Simulation summary

When ZrGeTeSe3 (space group Cmc21) is calculated with r²SCAN+rVV10 shifted to the HSE06 gap, the theoretical onset energy in excess of the band gap Eg is 0.25 eV, the direct absorption onset at α = 10 μm⁻¹ is 1.63 eV, the direct-transition absorption coefficient α(589 nm) is 10 per μm and the maximum theoretical PV efficiency for a 0.5-micrometer-thick absorber (direct absorption only) is 24.6 %.